Computed values

1. RuTi2 (I4/mmm): GAM E_f -0.45 eV atom⁻¹
2. In5P3As2 (I-4m2): PBEsol E_f -0.20 eV atom⁻¹
3. Mg3ZrTi2Pd6 (Immm): HSE06 E_f -0.73 eV atom⁻¹
4. LuFeNO (P4/mmm): r2SCAN+rVV10 E_f -1.73 eV atom⁻¹
5. PbBi2S4 (R-3m): r2SCAN+rVV10+SOC E_f -0.43 eV atom⁻¹
6. YZr2N3 (P-3m1): r2SCAN+SOC E_f -1.97 eV atom⁻¹
7. TiPdS2 (P-6m2): HSE06 E_f -1.04 eV atom⁻¹
8. PtZnGe4N4 (P4_2/mcm): r2SCAN+rVV10 (remark: doubtful: it relaxed to a cell whose proportions differ from the given one's by over 8%) E_f 0.96 eV atom⁻¹
9. Sn3SiGe4 (Amm2): HSE06 (remark: doubtful: it includes the strain energy of another functional's geometry) E_f 0.10 eV atom⁻¹
10. SnSiGe5C (Pm): r2SCAN E_f 0.33 eV atom⁻¹
11. BaAuSn (P6_3/mmc): PBEsol+D3(BJ) (remark: doubtful: it includes the strain energy of another functional's geometry) E_f -0.66 eV atom⁻¹
12. InGaAl4N4P2 (Cm): HSE06 E_f -0.54 eV atom⁻¹